When tetragonal Sr$_{2}$Pt$_{4}$Ge$_{3}$Bi (space group P$\bar{4}$m2, tetragonal) is calculated with r²SCAN, the L* (CIELAB colour) is 79, the a* (CIELAB colour) is -3, the b* coordinate in CIELAB colour space is 9 and the chroma (C*$_{ab}$) is 9.
When Pd2O3 (space group Cmmm) is calculated with r²SCAN, the L* (CIELAB colour) is 72, the a* (CIELAB colour) is 1, the b* coordinate in CIELAB colour space is 4 and the chroma (C*$_{ab}$) is 4.
We ran r²SCAN on tetragonal NiRhAs (space group P4/nmm, tetragonal) and found that its L* (CIELAB colour) is 77, its a* (CIELAB colour) is 4, its b* coordinate in CIELAB colour space is -2 and its chroma (C*$_{ab}$) is 4.
When Mn₃Ni₂Y (space group Cmmm, orthorhombic) is calculated with r²SCAN, the L* (CIELAB colour) is 79, the a* (CIELAB colour) is 1, the b* coordinate in CIELAB colour space is 3 and the chroma (C*$_{ab}$) is 3.
We ran r²SCAN on hexagonal Y$_{3}$Rh$_{2}$PtZn$_{3}$ (space group P$\bar{6}$2m, hexagonal) and found that its L* (CIELAB colour) is 79, its a* (CIELAB colour) is 1, its b* coordinate in CIELAB colour space is 2 and its chroma (C*$_{ab}$) is 2.
When La2Pt4CuSn3 (space group P-4m2) is calculated with r²SCAN, the L* (CIELAB colour) is 76, the a* (CIELAB colour) is -3, the b* coordinate in CIELAB colour space is 8 and the chroma (C*$_{ab}$) is 8.
We ran r²SCAN on tetragonal LaZr$_{2}$Zn (space group P4mm, tetragonal) and found that its L* (CIELAB colour) is 82, its a* (CIELAB colour) is 3, its b* coordinate in CIELAB colour space is 3 and its chroma (C*$_{ab}$) is 4.
When tetragonal Y$_{3}$Ru$_{2}$Rh (space group P4/mmm, tetragonal) is calculated with r²SCAN, the L* (CIELAB colour) is 72, the a* (CIELAB colour) is 4, the b* coordinate in CIELAB colour space is 7 and the chroma (C*$_{ab}$) is 8.
When orthorhombic Na$_{2}$ZnSi (space group Cmcm, orthorhombic) is calculated with r²SCAN, the L* (CIELAB colour) is 76, the a* (CIELAB colour) is -3, the b* coordinate in CIELAB colour space is -2 and the chroma (C*$_{ab}$) is 4.
We ran r²SCAN on tetragonal MgTiPt$_{2}$ (space group P4/mmm, tetragonal) and found that its L* (CIELAB colour) is 81, its a* (CIELAB colour) is 1, its b* coordinate in CIELAB colour space is 8 and its chroma (C*$_{ab}$) is 8.
When Y2NiRh (space group P4/mmm) is calculated with r²SCAN, the L* (CIELAB colour) is 71, the a* (CIELAB colour) is 9, the b* coordinate in CIELAB colour space is 3 and the chroma (C*$_{ab}$) is 9.
When hexagonal Mg$_{3}$RhAu$_{2}$In$_{3}$ (space group P$\bar{6}$2m, hexagonal) is calculated with r²SCAN, the L* (CIELAB colour) is 80, the a* (CIELAB colour) is 9, the b* coordinate in CIELAB colour space is 1 and the chroma (C*$_{ab}$) is 9.
We ran r²SCAN on monoclinic Sr$_{2}$Au$_{2}$Al (space group C2/m, monoclinic) and found that its L* (CIELAB colour) is 81, its a* (CIELAB colour) is 5, its b* coordinate in CIELAB colour space is 4 and its chroma (C*$_{ab}$) is 6.
We ran r²SCAN on BaPt2In9 (space group P6/mmm) and found that its L* (CIELAB colour) is 87, its a* (CIELAB colour) is 1, its b* coordinate in CIELAB colour space is 2 and its chroma (C*$_{ab}$) is 2.
When tetragonal Hf$_{2}$Ni$_{2}$Sn (space group P4$_{2}$/mnm, tetragonal) is calculated with r²SCAN, the L* (CIELAB colour) is 79, the a* (CIELAB colour) is 2, the b* coordinate in CIELAB colour space is 3 and the chroma (C*$_{ab}$) is 3.
We ran r²SCAN+rVV10 on monoclinic Tl$_{4}$N$_{2}$Br$_{5}$ (space group C2/m, monoclinic) and found that its L* (CIELAB colour) is 42, its a* (CIELAB colour) is 5, its b* coordinate in CIELAB colour space is -3 and its chroma (C*$_{ab}$) is 5.
When VCrRh (space group P4/nmm) is calculated with r²SCAN, the L* (CIELAB colour) is 82, the a* (CIELAB colour) is 0.00, the b* coordinate in CIELAB colour space is 0.00 and the chroma (C*$_{ab}$) is 0.00.
We ran r²SCAN on monoclinic Ni$_{3}$Pt$_{2}$Zn$_{4}$ (space group C2/m, monoclinic) and found that its L* (CIELAB colour) is 82, its a* (CIELAB colour) is 2, its b* coordinate in CIELAB colour space is 6 and its chroma (C*$_{ab}$) is 7.
We ran r²SCAN on tetragonal Ti$_{5}$Mn$_{4}$Al (space group P4/mmm, tetragonal) and found that its L* (CIELAB colour) is 78, its a* (CIELAB colour) is 0.00, its b* coordinate in CIELAB colour space is 1 and its chroma (C*$_{ab}$) is 1.
We ran r²SCAN on orthorhombic Au$_{6}$SnBi (space group Pmm2, orthorhombic) and found that its L* (CIELAB colour) is 85, its a* (CIELAB colour) is 0.00, its b* coordinate in CIELAB colour space is 1 and its chroma (C*$_{ab}$) is 1.
When cubic TaZn$_{2}$ (space group Fd$\bar{3}$m, cubic) is calculated with r²SCAN, the L* (CIELAB colour) is 76, the a* (CIELAB colour) is 0.00, the b* coordinate in CIELAB colour space is 6 and the chroma (C*$_{ab}$) is 6.
We ran r²SCAN on tetragonal Mg$_{4}$In (space group I4/m, tetragonal) and found that its L* (CIELAB colour) is 95, its a* (CIELAB colour) is 0.00, its b* coordinate in CIELAB colour space is 0.00 and its chroma (C*$_{ab}$) is 0.00.
We ran r²SCAN+rVV10 on tetragonal LaFeB (space group P4/nmm, tetragonal) and found that its L* (CIELAB colour) is 75, its a* (CIELAB colour) is 4, its b* coordinate in CIELAB colour space is 0.00 and its chroma (C*$_{ab}$) is 4.
When rhombohedral La$_{2}$Sc$_{3}$ (space group R$\bar{3}$m, rhombohedral) is calculated with r²SCAN, the L* (CIELAB colour) is 84, the a* (CIELAB colour) is -1, the b* coordinate in CIELAB colour space is -1 and the chroma (C*$_{ab}$) is 2.
When tetragonal SrCaRh$_{2}$Ge$_{2}$ (space group P4mm, tetragonal) is calculated with r²SCAN, the L* (CIELAB colour) is 75, the a* (CIELAB colour) is -1, the b* coordinate in CIELAB colour space is 13 and the chroma (C*$_{ab}$) is 13.
We ran r²SCAN on Ba2CuZn3Sn4 (space group P-4m2) and found that its L* (CIELAB colour) is 77, its a* (CIELAB colour) is -1, its b* coordinate in CIELAB colour space is -4 and its chroma (C*$_{ab}$) is 4.
When tetragonal Ti$_{2}$Ir$_{2}$In (space group P4/mbm, tetragonal) is calculated with r²SCAN, the L* (CIELAB colour) is 80, the a* (CIELAB colour) is -2, the b* coordinate in CIELAB colour space is 3 and the chroma (C*$_{ab}$) is 3.
When hexagonal Hf$_{6}$RuAs$_{2}$ (space group P$\bar{6}$2m, hexagonal) is calculated with r²SCAN, the L* (CIELAB colour) is 77, the a* (CIELAB colour) is 3, the b* coordinate in CIELAB colour space is 2 and the chroma (C*$_{ab}$) is 4.
We ran r²SCAN on orthorhombic Ba$_{2}$Ru$_{4}$Ge$_{3}$As (space group Amm2, orthorhombic) and found that its L* (CIELAB colour) is 70, its a* (CIELAB colour) is -2, its b* coordinate in CIELAB colour space is 0.00 and its chroma (C*$_{ab}$) is 3.
When monoclinic Y$_{4}$AlGe$_{4}$ (space group C2/m, monoclinic) is calculated with r²SCAN, the L* (CIELAB colour) is 76, the a* (CIELAB colour) is -3, the b* coordinate in CIELAB colour space is 3 and the chroma (C*$_{ab}$) is 5.
We ran r²SCAN on Sr3Pd2Zn2P4 (space group P-3m1) and found that its L* (CIELAB colour) is 63, its a* (CIELAB colour) is 1, its b* coordinate in CIELAB colour space is 1 and its chroma (C*$_{ab}$) is 2.
When cubic Sc$_{6}$Mg$_{2}$O (space group Fm$\bar{3}$m, cubic) is calculated with r²SCAN, the L* (CIELAB colour) is 77, the a* (CIELAB colour) is 7, the b* coordinate in CIELAB colour space is 12 and the chroma (C*$_{ab}$) is 13.